First-principles data

compound; symmetry; theory; lightness (L*); a* coordinate in CIELAB color space; CIELAB b* (+ yellow, − blue); C*ab
RhAu7; Fm-3m; r²SCAN; 85; 3; 5; 5